DFT results

We ran DFT-HSE06 on missing N atom near the interface of a SiO2 film on GaN(1-100) (1.7 Å into the GaN from interface 1, at a site bonded to 4 Ga) (remark: one site in one model; the defect moves or rebonds away from this site; its rebonding leaves an atom further out short of a bond; this method missed its lab check; includes rebonding) and found that its optical (vertical) defect level for charge +2 → +1, referenced to the valence band edge of GaN is 1.64 eV, its Franck-Condon relaxation energy in charge state +1 after the vertical transition from +2 is 1.44 eV and its configuration coordinate displacement ΔQ for the +2/+1 transition is 6.5 amu^½ Å.
We ran DFT-HSE06 on a missing nitrogen atom near the interface of Al0.5Ga0.5N coherently grown on GaN(0001) (3.5 Å into the Al0.5Ga0.5N from interface 1, the Ga face, (0001), of GaN against Al0.5Ga0.5N, at a site bonded to 2 Al + 2 Ga) (remark: one site in one model; a metastable level; this method missed its lab check) and found that its optical (vertical) defect level for charge +2 → +1, referenced to the valence band edge of GaN is 1.58 eV, its Franck-Condon relaxation energy in charge state +1 after the vertical transition from +2 is 1.05 eV and its configuration coordinate displacement ΔQ for the +2/+1 transition is 3.3 amu^½ Å.
We ran DFT-HSE06 on missing N atom near the interface of an Al2SiO5 film on GaN(0001) (0.8 Å into the GaN from interface 2, the N face, (000-1), of GaN against Al2SiO5, at a site bonded to 3 Ga + 1 Si) (remark: one site in one model; one charge is only metastable; includes a wider rearrangement of the stack; this method missed its lab check) and found that its optical (vertical) defect level for charge 0 → +1, referenced to the valence band edge of GaN is 2.74 eV, its Franck-Condon relaxation energy in charge state +1 after the vertical transition from 0 is 0.75 eV and its configuration coordinate displacement ΔQ for the +1/0 transition is 3.0 amu^½ Å.